DFT results

With PBEsol ΔSCF on r2SCAN geometries, we obtain for Lu on the Hf site complexed with Nb on the Hf site in monoclinic HfO₂ (space group P2₁/c) (charge 0, atom: Nb with 7 O at 1.89 to 2.25 Å, part of the defect) (remark: such values missed their lab check, which had only other elements) a Nb 3d BE shift referenced to the niobium-on-hafnium defect with charge +1 of -0.29 eV.